Computed values

At the r2SCAN level, interstitial Co in HfZrO4 (P21) (an ordered alloy) shows a shortest Co–O separation, defect charge +3 of 1.85 Å, a shortest Co–O separation, defect charge +1 of 1.92 Å, a shortest Co–O separation, defect charge 0 of 1.92 Å, a shortest Co–O separation, defect charge -1 of 1.85 Å and a shortest Co–O separation, defect charge -3 of 1.98 Å.
At the HSE06 level, a Co substitutional on Si (CoSi) in zircon (ZrSiO$_4$) (remark: this charge state isn't settled) shows a shortest Co–O separation, defect charge -2 of 1.87 Å and an off-center distance of the Co dopant, charge state -2 of 0.00 Å.